At the HSE06 level, Be on Si's site next to Cl on C's site in 4H-SiC [P63mc] (4H polytype, charge 0, spin 1/2, on the hexagonal site of C and the quasi-cubic site of Si, about C1 symmetry, nucleus: Si with 4 C at 1.88 to 1.89 Å and 1 Si at 2.63 Å, 2.63 Å from the atom with the most spin) (remark: rough, as it's sensitive to the k-mesh; the isotropic part lacks core polarization) shows a ²⁹Si principal hyperfine coupling constant (smallest in magnitude) of -36.2 MHz, a ²⁹Si A-tensor principal component of second-largest magnitude of -36.4 MHz and a largest-magnitude principal value of the ²⁹Si hyperfine tensor of -40.6 MHz. At the HSE06 level, Au on Si's site next to Te on Si's site in diamond cubic Si [Fd-3m] (charge +1, spin 1, about C3v symmetry, nucleus: Si with 3 Si at 2.32 to 2.34 Å and 1 Au at 2.40 Å, 2.4 Å from the atom with the most spin, mean of 3 alike) (remark: the ground state is unsure; the isotropic part lacks core polarization) shows a ²⁹Si principal hyperfine coupling constant (smallest in magnitude) of -25.0 MHz, a ²⁹Si A-tensor principal component of second-largest magnitude of -25.5 MHz and a largest-magnitude principal value of the ²⁹Si hyperfine tensor of -71.6 MHz.